DFT results

| Crystal | Space group | Theory | Magnetic moment [μB per atom] |
|---|---|---|---|
| Sc15C19 | P4/mnc | r2SCAN meta-GGA | 0.0 |